{"formula": "amorphous ternary oxide containing indium and gallium in a mole ratio of 2 to 1", "case": "O atom (bonded to 3 In and 1 Ga; 2.73 Å from the defect) at an O vacancy (charge 0; the missing O was bonded to 3 In; nearest metals In at 1.7 Å, In at 2.0 Å, In at 2.2 Å, In at 3.2 Å and In at 3.3 Å)", "xc": "HSE06 on r²SCAN geometries", "remark": "such values missed their lab check; a learned potential made the glass", "nuclear quadrupole coupling constant C_Q of ¹⁷O [MHz]": 2.44}
{"formula": "amorphous In-Ga-Zn oxide (In:Ga:Zn = 5:1:6)", "case": "O atom (bonded to 1 In, 1 Ga and 1 Zn; 2.93 Å from the defect) at an O vacancy holding one H (charge +1; as H on metal; the missing O was bonded to 3 In; nearest metals In at 2.1 Å, In at 2.3 Å, In at 2.5 Å, Zn at 3.4 Å and In at 3.5 Å)", "xc": "LAK on r²SCAN geometries", "remark": "such values missed their lab check; a learned potential made the glass", "nuclear quadrupole coupling constant C_Q of ¹⁷O [MHz]": 3.62}
{"formula": "amorphous ternary oxide containing indium and gallium in a mole ratio of 1 to 5", "case": "O atom (bonded to 3 Ga; 3.17 Å from the defect) at interstitial H (charge +1; as a hydroxyl; nearest metals Ga at 2.3 Å, Ga at 2.6 Å, Ga at 2.8 Å, Ga at 2.8 Å and Ga at 2.8 Å)", "xc": "LAK on r²SCAN geometries", "remark": "such values missed their lab check; a learned potential made the glass", "nuclear quadrupole coupling constant C_Q of ¹⁷O [MHz]": 5.24}
{"formula": "amorphous ternary oxide containing indium and zinc in a mole ratio of 2 to 1", "case": "O atom (bonded to 2 In and 1 Zn at 1.91 to 2.26 Å), sample 4, generated by quenching, no defect introduced", "xc": "LAK on r²SCAN geometries", "remark": "such values missed their lab check; a learned potential made the glass", "nuclear quadrupole coupling constant C_Q of ¹⁷O [MHz]": 3.21}
{"formula": "a-In–Ga–Zn–O with cation ratio In:Ga:Zn = 2:3:1", "case": "O atom (bonded to 1 In, 1 Ga and 1 Zn; 3.19 Å from the defect) at an O vacancy with one H 3.0 Å away (charge -1; as H on metal; the missing O was bonded to 2 Ga and 1 Zn; the metals nearest to the vacant site are Zn at 1.8 Å, In at 2.0 Å, In at 2.5 Å, Ga at 3.3 Å and Ga at 3.5 Å)", "xc": "LAK on r²SCAN geometries", "remark": "such values missed their lab check; a learned potential made the glass; metals trap two of the electrons, and in HSE06 such forms are almost never as stable as charge +1; includes a lasting rearrangement of the glass", "nuclear quadrupole coupling constant C_Q of ¹⁷O [MHz]": 5.09}
{"formula": "amorphous In-Zn oxide (In:Zn = 1:5)", "case": "O atom (bonded to 1 In and 3 Zn; 3.17 Å from the defect) at an O vacancy holding one H (charge -1; as H on metal; the missing O was bonded to 4 Zn; nearest metals Zn at 1.9 Å, Zn at 1.9 Å, Zn at 2.0 Å, Zn at 2.5 Å and In at 3.0 Å)", "xc": "LAK on r²SCAN geometries", "remark": "such values missed their lab check; a learned potential made the glass; it may ionize in a larger cell; metals trap two of the electrons, and in HSE06 such forms are almost never as stable as charge +1", "nuclear quadrupole coupling constant C_Q of ¹⁷O [MHz]": 2.37}
{"formula": "amorphous ternary oxide containing indium and gallium in a mole ratio of 1 to 1", "case": "O atom (bonded to 3 In and 1 Ga; 3.53 Å from the defect) at interstitial H (charge -1; as H on metal; nearest metals Ga at 1.5 Å, Ga at 2.6 Å, Ga at 2.9 Å, In at 2.9 Å and Ga at 3.0 Å)", "xc": "r2SCAN meta-GGA", "remark": "such values missed their lab check; a learned potential made the glass; usually not the lowest form at this charge; includes a lasting rearrangement of the glass", "nuclear quadrupole coupling constant C_Q of ¹⁷O [MHz]": 3.92, "asymmetry parameter of the nuclear quadrupole interaction": 0.67}
{"formula": "a-Ga2O3", "case": "O atom (neighbours Ga at 1.80 Å (which has 4 O), Ga at 1.84 Å (4 O), Ga at 2.10 Å (5 O); 2.5 Å from the defect) at an O vacancy (charge 0; the missing O was bonded to 4 Ga; nearest metals Ga at 1.2 Å, Ga at 1.7 Å, Ga at 2.2 Å, Ga at 2.5 Å and Ga at 3.5 Å)", "xc": "HSE06 on r²SCAN geometries", "remark": "such values missed their lab check; a learned potential made the glass", "nuclear quadrupole coupling constant C_Q of ¹⁷O [MHz]": -5.91, "asymmetry parameter of the nuclear quadrupole interaction": 0.81}
{"formula": "amorphous ternary oxide containing indium and gallium in a mole ratio of 1 to 2", "case": "O atom (bonded to 1 In and 2 Ga; 2.61 Å from the defect) at interstitial H (charge -1; as H on metal; nearest metals Ga at 1.6 Å, Ga at 2.2 Å, Ga at 2.6 Å, In at 2.8 Å and Ga at 3.1 Å)", "xc": "LAK on r²SCAN geometries", "remark": "such values missed their lab check; a learned potential made the glass; usually not the lowest form at this charge; the sign means little, as η is near 1", "nuclear quadrupole coupling constant C_Q of ¹⁷O [MHz]": -4.23}
{"formula": "amorphous ternary oxide containing gallium and zinc in a mole ratio of 1 to 1", "case": "O atom (bonded to 1 Ga and 2 Zn at 1.80 to 1.91 Å), sample 8, generated by quenching, no defect introduced", "xc": "r²SCAN with semicore states", "remark": "such values missed their lab check; a learned potential made the glass", "nuclear quadrupole coupling constant C_Q of ¹⁷O [MHz]": 5.05}
{"formula": "amorphous ternary oxide containing indium and zinc in a mole ratio of 5 to 1", "case": "O atom (bonded to 2 In and 2 Zn; 3.73 Å from the defect) at interstitial H (charge +1; as a hydroxyl; nearest metals Zn at 2.3 Å, Zn at 2.3 Å, In at 2.5 Å, In at 2.6 Å and In at 2.7 Å)", "xc": "LAK on r²SCAN geometries", "remark": "such values missed their lab check; a learned potential made the glass", "nuclear quadrupole coupling constant C_Q of ¹⁷O [MHz]": -1.44}
{"formula": "amorphous ternary oxide containing gallium and zinc in a mole ratio of 1 to 5", "case": "O atom (bonded to 1 Ga and 3 Zn; 3.25 Å from the defect) at an O vacancy holding one H (charge +1; as H on metal; the missing O was bonded to 4 Zn; nearest metals Zn at 1.8 Å, Zn at 1.9 Å, Zn at 2.6 Å, Zn at 2.7 Å and Zn at 3.1 Å)", "xc": "r2SCAN meta-GGA", "remark": "such values missed their lab check; a learned potential made the glass; the sign means little, as η is near 1", "nuclear quadrupole coupling constant C_Q of ¹⁷O [MHz]": 2.85, "asymmetry parameter of the nuclear quadrupole interaction": 0.96}
{"formula": "a-In–Ga–Zn–O with cation ratio In:Ga:Zn = 3:2:1", "case": "O atom (bonded to 3 In and 1 Ga; 2.91 Å from the defect) at an O vacancy (charge +2; the missing O was bonded to 3 In and 1 Ga; nearest metals In at 2.3 Å, In at 2.4 Å, Ga at 2.4 Å, In at 2.5 Å and Ga at 3.7 Å)", "xc": "HSE06 on r²SCAN geometries", "remark": "such values missed their lab check; a learned potential made the glass; the sign means little, as η is near 1", "nuclear quadrupole coupling constant C_Q of ¹⁷O [MHz]": 1.25}
{"formula": "a-In–Ga–Zn–O with cation ratio In:Ga:Zn = 4:2:3", "case": "O atom (bonded to 2 Ga and 1 Zn; 2.80 Å from the defect) at interstitial H (charge -1; as H on metal; nearest metals Zn at 1.6 Å, In at 2.0 Å, Zn at 2.7 Å, Zn at 2.8 Å and Zn at 3.1 Å)", "xc": "r2SCAN meta-GGA", "remark": "such values missed their lab check; a learned potential made the glass; usually not the lowest form at this charge; includes a lasting rearrangement of the glass", "nuclear quadrupole coupling constant C_Q of ¹⁷O [MHz]": 5.29, "asymmetry parameter of the nuclear quadrupole interaction": 0.38}
{"formula": "amorphous Ga-Zn oxide (Ga:Zn = 1:2)", "case": "O atom (bonded to 4 Zn; 3.53 Å from the defect) at an O vacancy (charge +2; the missing O was bonded to 2 Ga and 2 Zn; nearest metals Zn at 2.1 Å, Ga at 2.5 Å, Ga at 2.6 Å, Ga at 2.6 Å and Zn at 2.7 Å)", "xc": "r2SCAN meta-GGA", "remark": "such values missed their lab check; a learned potential made the glass", "nuclear quadrupole coupling constant C_Q of ¹⁷O [MHz]": 2.15, "asymmetry parameter of the nuclear quadrupole interaction": 0.64}
{"formula": "amorphous ternary oxide containing indium and zinc in a mole ratio of 1 to 1", "case": "O atom (bonded to 2 In and 2 Zn; to 1 In and 2 Zn without the defect; 3.69 Å from the defect) at interstitial H (charge +1; as a hydroxyl; nearest metals In at 2.6 Å, Zn at 2.6 Å, In at 2.6 Å, In at 2.7 Å and In at 3.2 Å)", "xc": "HSE06 on r²SCAN geometries", "remark": "such values missed their lab check; a learned potential made the glass", "nuclear quadrupole coupling constant C_Q of ¹⁷O [MHz]": -2.34}
{"formula": "amorphous In-Ga-Zn oxide (In:Ga:Zn = 1:3:2)", "case": "O atom (bonded to 1 In, 1 Ga and 2 Zn; 3.40 Å from the defect) at interstitial H (charge +1; as a hydroxyl; nearest metals Ga at 2.4 Å, Zn at 2.6 Å, Ga at 2.7 Å, Ga at 2.9 Å and Zn at 3.0 Å)", "xc": "LAK on r²SCAN geometries", "remark": "such values missed their lab check; a learned potential made the glass", "nuclear quadrupole coupling constant C_Q of ¹⁷O [MHz]": -1.97}
{"formula": "a-In–Ga–Zn–O with cation ratio In:Ga:Zn = 1:4:1", "case": "O atom (bonded to 1 In and 2 Ga at 1.81 to 2.10 Å), sample 3, generated by quenching, no defect introduced", "xc": "LAK on r²SCAN geometries", "remark": "such values missed their lab check; a learned potential made the glass; the sign means little, as η is near 1", "nuclear quadrupole coupling constant C_Q of ¹⁷O [MHz]": -3.27}
{"formula": "a-In–Ga–Zn–O with cation ratio In:Ga:Zn = 3:1:1", "case": "O atom (bonded to 3 In; 3.97 Å from the defect) at interstitial H (charge -1; as H on metal; nearest metals Zn at 1.6 Å, In at 2.3 Å, In at 2.6 Å, Zn at 3.7 Å and Ga at 3.7 Å)", "xc": "LAK on r²SCAN geometries", "remark": "such values missed their lab check; a learned potential made the glass; usually not the lowest form at this charge; includes a lasting rearrangement of the glass", "nuclear quadrupole coupling constant C_Q of ¹⁷O [MHz]": 3.12}
{"formula": "amorphous In-Ga-Zn oxide (In:Ga:Zn = 2:1:2)", "case": "O atom (bonded to 2 In and 2 Zn; 3.34 Å from the defect) at interstitial H (charge +1; as a hydroxyl; nearest metals Zn at 2.4 Å, In at 2.7 Å, In at 2.7 Å, In at 2.8 Å and Zn at 2.9 Å)", "xc": "HSE06 on r²SCAN geometries", "remark": "such values missed their lab check; a learned potential made the glass", "nuclear quadrupole coupling constant C_Q of ¹⁷O [MHz]": 2.38}
{"formula": "amorphous In-Ga-Zn oxide (In:Ga:Zn = 2:1:3)", "case": "O atom (bonded to 2 In, 1 Ga and 1 Zn; 2.90 Å from the defect) at an O vacancy (charge 0; the missing O was bonded to 2 In and 2 Zn; nearest metals In at 1.6 Å, Zn at 1.8 Å, In at 2.3 Å, Zn at 2.5 Å and Zn at 3.4 Å)", "xc": "r2SCAN meta-GGA", "remark": "such values missed their lab check; a learned potential made the glass", "nuclear quadrupole coupling constant C_Q of ¹⁷O [MHz]": 1.73, "asymmetry parameter of the nuclear quadrupole interaction": 0.28}
{"formula": "amorphous ternary oxide containing gallium and zinc in a mole ratio of 5 to 1", "case": "O atom (bonded to 2 Ga and 1 Zn at 1.87 to 1.97 Å), sample 3, generated by quenching, no defect introduced", "xc": "r²SCAN with semicore states", "remark": "such values missed their lab check; a learned potential made the glass", "nuclear quadrupole coupling constant C_Q of ¹⁷O [MHz]": 5.83}
{"formula": "amorphous ternary oxide containing gallium and zinc in a mole ratio of 2 to 1", "case": "O atom (bonded to 3 Ga; 3.54 Å from the defect) at interstitial H (charge -1; as a hydroxyl; nearest metals Zn at 2.3 Å, Ga at 2.4 Å, Ga at 2.5 Å, Zn at 2.6 Å and Ga at 3.3 Å)", "xc": "r2SCAN meta-GGA", "remark": "such values missed their lab check; a learned potential made the glass; it may ionize in a larger cell; metals trap two of the electrons", "nuclear quadrupole coupling constant C_Q of ¹⁷O [MHz]": 5.62, "asymmetry parameter of the nuclear quadrupole interaction": 0.37}
{"formula": "amorphous In-Ga-Zn oxide (In:Ga:Zn = 3:1:2)", "case": "O atom (bonded to 3 In and 1 Zn; 3.66 Å from the defect) at interstitial H (charge +1; as a hydroxyl; nearest metals In at 2.5 Å, Ga at 2.5 Å, In at 2.6 Å, In at 2.7 Å and Zn at 2.8 Å)", "xc": "HSE06 on r²SCAN geometries", "remark": "such values missed their lab check; a learned potential made the glass; the sign means little, as η is near 1", "nuclear quadrupole coupling constant C_Q of ¹⁷O [MHz]": -2.18}
{"formula": "amorphous ternary oxide containing indium and zinc in a mole ratio of 1 to 2", "case": "O atom (bonded to 2 In and 2 Zn at 1.90 to 2.43 Å), sample 3, generated by quenching, no defect introduced", "xc": "LAK on r²SCAN geometries", "remark": "such values missed their lab check; a learned potential made the glass", "nuclear quadrupole coupling constant C_Q of ¹⁷O [MHz]": -1.38}
{"formula": "a-In–Ga–Zn–O with cation ratio In:Ga:Zn = 5:1:3", "case": "O atom (bonded to 2 In and 1 Ga at 1.87 to 2.14 Å), sample 6, generated by quenching, no defect introduced", "xc": "r²SCAN with semicore states", "remark": "such values missed their lab check; a learned potential made the glass", "nuclear quadrupole coupling constant C_Q of ¹⁷O [MHz]": 2.93}
{"formula": "amorphous In-Ga-Zn oxide (In:Ga:Zn = 10:1:1)", "case": "O atom (bonded to 2 In and 1 Zn; 3.39 Å from the defect) at an O vacancy (charge 0; the missing O was bonded to 2 In, 1 Ga and 1 Zn; nearest metals In at 1.4 Å, Ga at 1.7 Å, In at 2.5 Å, Zn at 2.6 Å and In at 3.5 Å)", "xc": "HSE06 on r²SCAN geometries", "remark": "such values missed their lab check; a learned potential made the glass", "nuclear quadrupole coupling constant C_Q of ¹⁷O [MHz]": -5.89}
{"formula": "a-In–Ga–Zn–O with cation ratio In:Ga:Zn = 1:2:1", "case": "O atom (of a hydroxyl; neighbours Zn at 1.95 Å (which has 4 O), Zn at 1.95 Å (4 O), In at 2.64 Å (4 O); H at 0.979 Å; 0.98 Å from the defect) at interstitial H (charge -1; as a hydroxyl; nearest metals Zn at 2.3 Å, Zn at 2.4 Å, Ga at 2.6 Å, Zn at 2.8 Å and Ga at 3.1 Å)", "xc": "LAK on r²SCAN geometries", "remark": "such values missed their lab check; a learned potential made the glass; metals trap two of the electrons, and in HSE06 such forms are almost never as stable as charge +1; the sign means little, as η is near 1", "nuclear quadrupole coupling constant C_Q of ¹⁷O [MHz]": 5.81, "asymmetry parameter of the nuclear quadrupole interaction": 0.92}
{"formula": "amorphous In-Ga oxide (In:Ga = 3:1)", "case": "O atom (bonded to 2 In and 1 Ga at 1.81 to 2.13 Å), defect-free, quenched sample 6", "xc": "r²SCAN with semicore states", "remark": "such values missed their lab check; a learned potential made the glass", "nuclear quadrupole coupling constant C_Q of ¹⁷O [MHz]": 5.34}
{"formula": "a-In2O3", "case": "O atom (bonded to 3 In; 2.85 Å from the defect) at an O vacancy holding one H (charge +1; as H on metal; the missing O was bonded to 4 In; nearest metals In at 1.9 Å, In at 2.2 Å, In at 2.2 Å, In at 2.7 Å and In at 3.4 Å)", "xc": "LAK on r²SCAN geometries", "remark": "such values missed their lab check; a learned potential made the glass; the sign means little, as η is near 1", "nuclear quadrupole coupling constant C_Q of ¹⁷O [MHz]": 4.12}